Crystal  System  Theory  Remark  Result
Pt on ZnTe(110)  -  r2SCAN with HSE06 band edges  this method failed a lab check: a barrier's change between two contacts on one III–V crystal; this method failed a lab check: a barrier's change between two nitrides or other such compounds on Si or Ge  Schottky barrier height for electrons 1.33 eV; Schottky barrier height for holes 0.63 eV
cubic CaS(100) grown on cubic AlP(110)  -  r2SCAN+rVV10  -  work of separation W_sep 0.41 J/m²; closest atomic contact across the interface 2.39 Å; interface dipole (ID) -1.30 eV
R-3m RbTbSe2(10-14) on F-43m TiPtSn(110)  -  r2SCAN+rVV10 with HSE06 band edges  4f levels left out  valence-band offset (RbTbSe2 minus TiPtSn) -1.35 eV; conduction-band offset (RbTbSe2 minus TiPtSn) -0.01 eV
La/Si(110)  -  r2SCAN meta-GGA  -  interfacial energy γ -1.72 J/m²
Pd(001) contact on GaN(0001) with Ga replaced by Be at the interface  1.42 × 10¹⁴ atoms per square centimeter  HSE06 hybrid DFT  the cell has a built-in field; a lone dopant may differ; an idealized interface; the same calculation in r2SCAN failed its lab check on Si and Ge  electron injection barrier at the contact 1.77 eV; SBH for holes 1.42 eV
CuS on Si(111)  -  r2SCAN meta-GGA  -  interfacial energy γ -0.47 J/m²
P63/mcm Y5Si3(10-10) on I4/mcm Hf2Si(101)  -  r2SCAN+rVV10  -  work of separation W_sep 3.14 J/m²; closest atomic contact across the interface 2.43 Å; contact potential -0.47 eV
Au(111) on ZnO(10−10) (wurtzite structure)  -  r2SCAN+rVV10  this method failed a lab check: a work of adhesion's change between two substrates  work of separation W_sep 1.24 J/m²; work of adhesion (lesser of the work of separation and twice the metal surface energy) 1.24 J/m²; wetting angle θ 89 degrees
Cmcm TiSi2(021) on P21/m HfS3(001)  -  r2SCAN+rVV10  this method failed a lab check: work of separation  work of separation W_sep 0.75 J/m²
P6/mmm HfB2(11-20) on P4/nmm WO3(001)  -  r2SCAN+rVV10  -  closest atomic contact across the interface 1.42 Å; interface dipole (ID) -1.53 eV
1L SnS supported on WSi2(110)  -  r2SCAN+rVV10  -  unrelaxed separation energy per unit area 1.480 J/m²; equilibrium interlayer distance d_eq 2.675 Å; contact work function 4.312 eV; vacuum level (VL) shift due to the added sheet -0.476 eV
cubic ErSb(100) grown on cubic Rb2TeCl6(100)  -  r2SCAN+rVV10  -  closest atomic contact across the interface 2.48 Å; interface dipole (ID) 0.43 eV